r²SCAN+rVV10 run on free-standing TiO₂(110) thin film (rutile, P42/mnm, 4 cation layers), 2×1 lateral supercell (A = 38 Å²), top and bottom surfaces each carrying 1 NH₃ (remark: not checked against measurements) finished: mean bond length of NH3 bound to 1 cation (at the surface) = 2.27 Å, mean Bader charge of NH3 bound to 1 cation (at the surface) = 0.10 e, mean bond length of O bound to 2 cations (at the surface) = 1.84 Å, mean Bader charge of O bound to 2 cations (at the surface) = -1.08 e, mean bond length of O bound to 3 cations (at the surface) = 1.97 Å, mean Bader charge of O bound to 3 cations (at the surface) = -1.21 e
r²SCAN+rVV10 run on freestanding (111) film of cubic-phase CeO₂ (fluorite, space group Fm-3m) with a thickness of 5 cation layers, with 1 adsorbed NH₃ per face in a 51 Å² surface unit cell (remark: not checked against measurements) finished: mean bond length of NH3 bound to 1 cation (at the surface) = 2.65 Å, mean Bader charge of NH3 bound to 1 cation (at the surface) = 0.07 e, mean bond length of O bound to 3 cations (at the surface) = 2.35 Å, mean Bader charge of O bound to 3 cations (at the surface) = -1.20 e, mean bond length of O bound to 4 cations (at the surface) = 2.35 Å, mean Bader charge of O bound to 4 cations (at the surface) = -1.18 e
r²SCAN+rVV10 run on freestanding HfO₂ membrane with (111) faces and 5 cation layers, derived from the polar oIII polymorph (Pca2_1), polar axis along c, 3 NH₃ adsorbed on each surface per 45 Å² cell (remark: not checked against measurements) finished: mean bond length of NH3 bound to 1 cation (at the polarization's negative face) = 2.37 Å, mean Bader charge of NH3 bound to 1 cation (at the polarization's negative face) = 0.03 e, mean bond length of O bound to 2 cations (at the polarization's negative face) = 2.04 Å, mean Bader charge of O bound to 2 cations (at the polarization's negative face) = -1.30 e, mean bond length of O bound to 3 cations (at the polarization's negative face) = 2.11 Å, mean Bader charge of O bound to 3 cations (at the polarization's negative face) = -1.32 e
r²SCAN+rVV10 run on freestanding ZrO₂ membrane with (111) faces and 5 cation layers, derived from the polar oIII polymorph (Pca2_1), polar axis along c, 3 NH₃ adsorbed on each surface per 46 Å² cell (remark: not checked against measurements) finished: mean bond length of NH3 bound to 1 cation (at the polarization's negative face) = 2.42 Å, mean Bader charge of NH3 bound to 1 cation (at the polarization's negative face) = 0.03 e, mean bond length of O bound to 2 cations (at the polarization's negative face) = 2.05 Å, mean Bader charge of O bound to 2 cations (at the polarization's negative face) = -1.30 e, mean bond length of O bound to 3 cations (at the polarization's negative face) = 2.13 Å, mean Bader charge of O bound to 3 cations (at the polarization's negative face) = -1.33 e
r²SCAN+rVV10 run on freestanding Hf₀.₅Zr₀.₅O₂ membrane with (111) faces and 5 cation layers, derived from the monoclinic P21/c polymorph, alternating Hf and Zr planes, 1 NH₃ adsorbed per 49 Å² cell on each surface (remark: not checked against measurements) finished: mean bond length of NH3 bound to 1 cation (at the surface) = 2.32 Å, mean Bader charge of NH3 bound to 1 cation (at the surface) = 0.08 e, mean bond length of O bound to 2 cations (at the surface) = 2.02 Å, mean Bader charge of O bound to 2 cations (at the surface) = -1.29 e, mean bond length of O bound to 3 cations (at the surface) = 2.15 Å, mean Bader charge of O bound to 3 cations (at the surface) = -1.33 e